DFT results

At the r2SCAN level, Pd5Te2 (palladium telluride) [No. 15] shows a plasma energy of 3.22 eV, a root-mean-square Fermi velocity of 3.68 ×10⁵ m/s, a product of resistivity and mean free path of 18.7 ×10⁻¹⁶ Ω m², a min. plasma freq. of 2.72 eV, an ωp,max of 3.63 eV and a ρλ along the most favorable axis of 14.9 ×10⁻¹⁶ Ω m².
At the r2SCAN level, the Zr-Ag compound Zr3Ag2 [No. 139] shows a plasma energy of 3.30 eV, a root-mean-square Fermi velocity of 3.51 ×10⁵ m/s, a product of resistivity and mean free path of 18.3 ×10⁻¹⁶ Ω m², a min. plasma freq. of 3.12 eV, an ωp,max of 3.39 eV and a ρλ along the most favorable axis of 17.2 ×10⁻¹⁶ Ω m².